First-principles data

a learned potential, on a structure that the potential relaxed and DFT didn't gives Ag3V4O12 [C2] a V_MLIP (MLIP-relaxed geometry, not DFT-relaxed) of 14.10 A^3/atom, a ΔE_f with both energy and relaxation from an ML potential instead of DFT of -1.736 eV/atom and an energy relative to competing phases from a machine-learning potential, on a geometry optimized with the potential but not with DFT of 66 meV/atom.